## V8LiO12 (Cc, no. 9)
r2SCAN+U results
maximum local moment m_max: 1.86 μB
spontaneous magnetization: 0.00 T
energy advantage of parallel spin alignment over the best alternative arrangement: -24 meV per magnetic atom

## CoAl2 (P21/c)
DFT (r2SCAN) results
remark: the magnetic order is undecided
maximum local moment m_max: 0.30 μB
spontaneous magnetization: 0.07 T
abs(P(EF)): 29 %
energy advantage of parallel spin alignment over the best alternative arrangement: 4 meV per magnetic atom

## Co3B2 (C2/m, no. 12)
DFT (r2SCAN) results
remark: the magnetic order is undecided
maximum local moment m_max: 1.37 μB
spontaneous magnetization: 0.74 T
abs(P(EF)): 50 %
energy advantage of parallel spin alignment over the best alternative arrangement: 2 meV per magnetic atom

## Na2CrTe2 (Pnnm)
DFT (r2SCAN) results
maximum local moment m_max: 3.73 μB
spontaneous magnetization: 0.31 T
energy advantage of parallel spin alignment over the best alternative arrangement: 1.6 meV per magnetic atom